Calculated properties

| Compound | System | Functional | Remark | Result |
|---|---|---|---|---|
| a-InGaZnO4 surface, OH coverage 6.9 nm⁻² | reaction O-Zr(C5H5)(NMe2)2* + H2O → O-Zr(C5H5)(NMe2)(OH)* + HNMe2 (co-reactant's ligand exchange; following O-H* + ZrCp(NMe2)3 → O-Zr(C5H5)(NMe2)2* + HNMe2; the grafted Zr is bonded to two O of the surface), 1.16 nm² slab cell | transition-state theory on RPBE//r2SCAN+rVV10 | r2SCAN+rVV10 missed its lab check on barriers; a higher saddle may lie on the way; a lower path may exist; one patch of a glass that a learned potential made; the products lie above the transition state; the saddle may be that of another motion | log10 k_ads→TS (k in s⁻¹) at 300 °C 10.0 |
| α-cristobalite SiO2 (101) bearing 2.4 Me3SiO groups/nm² and 2.4 OH/nm² | reaction O-H* + AlMe3 → O-AlMe2* + CH4 (first ligand exchange), periodic cell with a 1.63 nm² cross section | transition-state theory on HSE06-D3(BJ)//r2SCAN+rVV10 with a ωB97M-V cluster correction | r2SCAN+rVV10 missed its lab check on barriers | log10 surface reaction rate constant (s⁻¹, from the adsorbed state, 300 °C) 6.6; log10 surface reaction rate constant (s⁻¹, from the adsorbed state, 400 °C) 7.3 |
| Si(100)-2×1 with the dangling bond of every dimer atom saturated by one F | etch step (*Si)2(*SiF)SnF + HF(g) → (*Si)2SnF2 + *SiHF (HF breaking the Sn-Si dimer bond; Sn in place of the reacting Si atom), periodic slab with a lateral area of 1.18 nm² | transition-state theory on RPBE//r2SCAN+rVV10 | r2SCAN+rVV10 missed its lab check on barriers | log10 of the elementary-step rate constant in s⁻¹ from the adsorbed state at T = 25 °C -8.4 |
| Ge(111) with each top-layer Ge atom bearing one H | reaction Ge-H* + TiCl4 → Ge-TiCl3* + HCl (ligand exchange on a hydrogen-ended surface), 1.25 nm² slab cell | transition-state theory on rev-vdW-DF2//r2SCAN+rVV10 | not checked against measurements | log10 k_ads→TS (k in s⁻¹) at 300 °C -0.8; log10 k_ads→TS (k in s⁻¹) at 400 °C 1.2 |
| otherwise unpassivated InSb(110) surface | reaction C2H5* + H* → C2H6(g) (recombinative desorption) at two bonded surface atoms (In-C2H5 and Sb-H), 1.80 nm² slab cell | transition-state theory on RPBE//r2SCAN+rVV10 | r2SCAN+rVV10 missed its lab check on barriers | base-10 logarithm of the barrier-crossing rate constant in s⁻¹ at 300 °C 2.5; base-10 logarithm of the barrier-crossing rate constant in s⁻¹ at 400 °C 4.0; base-10 logarithm of the barrier-crossing rate constant in s⁻¹ at 500 °C 5.2 |
| (0001) surface of β-Si3N4 terminated by F (6.0 nm⁻²) and NH (6.0 nm⁻²) | etch step (*N)2SiF2 + HF(g) + HF(g) → (*N)SiF3 + *NH + HF(g) (HF breaking the Si-N back bond, with a second HF as the proton's relay; once the site has reacted with 1 HF; the site also has a dative bond to *NH2), periodic slab with a lateral area of 1.50 nm² | transition-state theory on HSE06-D3(BJ)//r2SCAN+rVV10 with a ωB97M-V cluster correction | r2SCAN+rVV10 missed its lab check on barriers; a higher saddle may lie on the way; a lower path may exist | log10 of the elementary-step rate constant in s⁻¹ from the adsorbed state at T = 25 °C -14.6; log10 of the elementary-step rate constant in s⁻¹ from the adsorbed state at T = 250 °C -3.3; log10 of the elementary-step rate constant in s⁻¹ from the adsorbed state at T = 600 °C 2.7 |
| hydroxylated α-Al2O3(0001), with 15.3 bridging OH per nm² | reaction O-H* + O-Si(OH)3* → (O)2Si(OH)2* + H2O (condensation; following O-H* + SiCl4 → O-SiCl3* + HCl and then O-SiCl3* + H2O → O-SiCl2(OH)* + HCl and then O-SiCl2(OH)* + H2O → O-SiCl(OH)2* + HCl and then O-SiCl(OH)2* + H2O → O-Si(OH)3* + HCl; the grafted Si is bonded to one O of the surface), 1.37 nm² cell | transition-state theory on rev-vdW-DF2//r2SCAN+rVV10 | not checked against measurements | common logarithm of the barrier-crossing rate coefficient in s⁻¹ at 100 °C -2.1; common logarithm of the barrier-crossing rate coefficient in s⁻¹ at 200 °C 1.1; common logarithm of the barrier-crossing rate coefficient in s⁻¹ at 300 °C 3.2; common logarithm of the barrier-crossing rate coefficient in s⁻¹ at 400 °C 4.6 |